C vacancy near the interface of nitrided SiO2 on the polar faces of 4H-SiC, 5.8 Å into the 4H-SiC from interface 2, the C face, (000-1), of 4H-SiC against nitrided SiO2, at a site bonded to 4 Si, Fermi level at the VBM of 4H-SiC, against graphite by HISS (remark: one site in one model; not checked against measurements) => defect formation energy E_f for q = +2 1.45 eV, defect formation energy E_f for q = +1 3.32 eV, defect formation energy E_f for q = 0 5.32 eV, defect formation energy E_f for q = -1 8.60 eV, defect formation energy E_f for q = -2 11.74 eV
CH2CH2I on Cl-precovered Rh(111) (6.0 Cl/nm²), simulation cell of 1.01 nm² in the surface plane by r2SCAN+rVV10//rev-vdW-DF2 (remark: the same calculation in rev-vdW-DF2 missed its lab check on clean surfaces; the slab's lower magnetic state isn't used) => formation energy (gas-phase references: CH4, HI, H2) 1.17 eV
BHF on Ir(100) by RPBE//rev-vdW-DF2 (remark: the same calculation in rev-vdW-DF2 missed its lab check; some starts fell apart, so it may be short-lived) => formation energy (gas-phase references: BH3, HF, H2) -2.05 eV
AlH(CH3) adsorbed on Al-terminated RuAl(100) precovered with 2.5 Me-amd per nm², 1.61 nm² cell, Me-amd: N,N'-dimethylacetamidinate by r2SCAN+rVV10//rev-vdW-DF2 (remark: the same calculation in rev-vdW-DF2 missed its lab check on clean surfaces) => reaction energy for formation from Al(s) and CH4(g) -0.01 eV
NH2NH adsorbed on the Mo(321) surface precovered with 12.6 × 10^14 NH/cm², simulation cell of 1.11 nm² in the surface plane by optB88-vdW//rev-vdW-DF2 (remark: the same calculation in rev-vdW-DF2 missed its lab check on clean surfaces) => formation energy ΔE_f with respect to gaseous NH3 and H2 0.22 eV, shift in adsorption energy vs. the clean surface (positive if weaker) 0.58 eV
Al(acac) adsorbed on Al-terminated Ni2Al3(10-11), acac: acetylacetonate by RPBE//rev-vdW-DF2 (remark: the same calculation in rev-vdW-DF2 missed its lab check) => energy of formation from Al(s), CH4(g), H2O(g) and H2(g) 4.69 eV
CH2OH on ruthenium(0001) with a Me-amd precoverage of 3.1 per nm², 1.59 nm² cell, Me-amd: N,N'-dimethylacetamidinate by optB88-vdW//rev-vdW-DF2 (remark: the same calculation in rev-vdW-DF2 missed its lab check on clean surfaces) => formation energy (gas-phase references: CH4, H2O, H2) 1.29 eV